Computed values

rock-salt MgO with 4 Be for Mg in 16 formula units, one quasi-random cell, (001) film at -1% biaxial strain, space group P1, pseudocubic axes a ≤ b
functional: DFT-LDA
remark: not checked against measurements; includes local shifts around the defects
site-averaged Mg polar displacement δa: 0.037 angstrom
mean Mg polar displacement ⟨ub⟩: 0.042 angstrom
avg. Mg polar shift ∥ c: 0.073 angstrom
ionic polarization calculated from formal charges: 48.5 μC cm⁻²

rock-salt MgO with 1 Be for Mg in 16 formula units, stress-free, space group R3m, pseudocubic axes a ≤ b ≤ c
functional: DFT-LDA
remark: not checked against measurements; includes local shifts around the defects
site-averaged Mg polar displacement δa: 0.016 angstrom
mean Mg polar displacement ⟨ub⟩: 0.016 angstrom
avg. Mg polar shift ∥ c: 0.016 angstrom
ionic polarization calculated from formal charges: 10.5 μC cm⁻²

cell of 16 MgO formula units in the NaCl structure with 2 Be substituting for Mg, one quasi-random atomic arrangement, (111) film strained -2% along both in-plane directions, symmetry P1, pseudo-cubic axes a, b, c from shortest to longest
functional: r²SCAN+rVV10
remark: not checked against measurements; includes local shifts around the defects
site-averaged Mg polar displacement δa: 0.024 angstrom
mean Mg polar displacement ⟨ub⟩: 0.024 angstrom
avg. Mg polar shift ∥ c: 0.008 angstrom
ionic polarization calculated from formal charges: 17.8 μC cm⁻²